Calculations on Hf3SnO8 (space group Cmmm) with DFT (r2SCAN) (remark: without LO-TO splitting) yield a top optical phonon of 792 cm⁻¹.